Calculated properties

When the initial uptake of Mo(CO)6 after the inhibitor HCOOH (100 Pa; a layer with a one-molecule gap in each cell wherever it stays) on pristine Mo(110) compared with an amorphous Si$_3$N$_4$ surface carrying 4.3 NH$_2$ and 4.3 NH groups per nm² (10 Pa precursor partial pressure) is calculated with transition-state theory on optB88-vdW//r2SCAN+rVV10 (no better than guessing on published processes) (remark: r2SCAN+rVV10 missed its lab check on sticking probabilities; first steps on ideal surfaces, not a film's selectivity; one patch of a glass that a learned potential made; the slab has a lower form; this approach missed its lab check on selectivity), the lg of the substrate-to-substrate uptake rate ratio, Mo(110) divided by Si$_3$N$_4$, T = 150 °C is -6.1 and the lg of the substrate-to-substrate uptake rate ratio, Mo(110) divided by Si$_3$N$_4$, T = 250 °C is -5.5.